Calculated properties

When an In atom (with a share of the trapped electrons; neighbours O at 2.20, 2.21 and 2.22 Å; nearest metal In at 2.81 Å; 2.24 Å from the defect) at an O vacancy (charge 0; the missing O was bonded to 3 In and 1 Ga; nearest metals In at 2.0 Å, Ga at 2.0 Å, In at 2.2 Å, In at 2.5 Å and Zn at 3.5 Å) in a-InGaZnO4 at a low density of 4.75 g/cm³ is calculated with r2SCAN meta-GGA (remark: not checked against measurements; a learned potential made the glass; with the core hole its sign may differ), the initial-state In 1s core-level binding energy shift relative to the In average in the defect-free film is 0.84 eV and the initial-state contribution to the In 1s binding energy shift, referenced to the same atom with no defect present is 0.33 eV. When one Kr atom in amorphous-phase Al2O3 (transition structure at the limiting constriction of one cell, 6 Al/6 O ring, centered 1.17 Å from the closest atom of the pristine network, d_min(Kr–Al) = 2.39 Å) is calculated with r2SCAN+rVV10 (remark: a learned potential made the glass; bonds of the glass change; a lower path may be missing), the krypton partial charge from Bader analysis is -0.08 e, the maximum atomic displacement of the glass is 1.51 Å, the glass deformation energy E_def is 4.01 eV and the residual strain energy after gas removal is 0.30 eV. We ran HSE06 (relaxed in HSE06) on chlorine substituting for oxygen in amorphous indium gallium zinc oxide (In:Ga:Zn = 1:4:1) (site: O, original coordination: 3 Ga (1.90, 1.90, 1.92 Å), Fermi level: CBM, reference states: ½Cl2 and ½O2) (remark: a learned potential made the glass; not checked against measurements; one site in one model; may include the glass's own relaxation; includes a lasting rearrangement of the glass) and found that its formation energy of the defect in the +1 charge state is 2.74 eV and its formation energy of the defect in the -1 charge state is 3.14 eV. When the gas-phase dissociative electron attachment e⁻ + Si(NMe2)4 → Si(NMe2)3 + NMe2⁻ is calculated with ωB97M-V//ωB97X-D3(BJ) (remark: not checked against measurements), the thermodynamic threshold energy at 0 K is 3.85 eV. We ran HSE06 (relaxed in HSE06) on interstitial O in non-crystalline In-Zn oxide of metal ratio In:Zn = 1:2 (at a site where it rests at charge 0 as a peroxide ion, with O bonded to Zn at 1.97 Å, In at 2.09 Å, and O bonded to Zn at 2.06 Å, Zn at 2.12 Å, Zn at 2.18 Å) (remark: a learned potential made the glass; not checked against measurements, and a related check on crystals missed; the RPA puts such levels lower in energy; one site in one model) and found that its E_CBM - E(-2/0) is 0.44 eV. When an N atom (in C6H20HfLaN3O2; bonded to 2 C, Hf and La) of the adsorbed product of the step La-O-H* + Hf(NMe2)4 → La-O-Hf(NMe2)3* + HNMe2 (earlier: LaCp3 binds at O-H and loses Cp as CpH, then H2O replaces the grafted group's Cp with OH, releasing CpH (twice)) on (101)-oriented α-cristobalite SiO2 with a single-silanol surface concentration of 4.9 × 10¹⁴ cm⁻² (adsorbed at an areal density of 0.61/nm²) is calculated with r2SCAN ΔSCF on r2SCAN+rVV10 geometries (remark: its lab check passed, but had no case like this; the product may have lower forms), the N 1s core-electron binding energy (CEBE) from the adsorbate-free substrate's vacuum level on a scale anchored to one measured line is 403.83 eV. When the chlorine interstitial in pentamolybdenum trisilicide in I4/mcm is calculated with PBEsol + defect scattering theory (remark: not checked against measurements; a host atom left its site as it relaxed), the orientationally averaged specific residual resistivity (dilute limit) is 61.4 μΩ cm per at.%. We ran one-shot HSE06 on r2SCAN+rVV10 orbitals and geometries on a freestanding AlN thin film with (10-10) orientation and 6 cation layers derived from the wurtzite structure (P63mc) ((2×1) cell, 3 HF(ads)/31 Å² on each side) (remark: not checked against measurements) and found that its γ_surf (mean of both faces, relative to the crystal and free HF at 0 K) is -1.40 J/m², its energy with respect to bulk wurtzite (P63mc) and gas-phase HF at 0 K is -225.1 meV per cation and its binding energy per adsorbed HF relative to the pristine film (negative for favorable binding) is -2.417 eV.